ordered Zr2Se0.25S0.75 (space group Imm2, #44)
functional: DFT (PBEsol)
mixing energy relative to Zr2S and Zr2Se in the P63/mmc structure: 6.723 meV atom⁻¹